Computed values

Crystal & System & Method & Remark & Length of the Br-Ti bond to the substrate [angstrom] & Vertical offset Δz from the highest non-H atom of the pre-adsorption surface [angstrom] \\
\hline
bare TiN(100) & Br atom (bonded to Ti of the surface) of reacted SiBr4 (split into Br3Si (on Ti) and Br (on Ti)), coverage 0.86 per nm² & r2SCAN+rVV10 & other products may be lower & 2.51 & 2.6 \\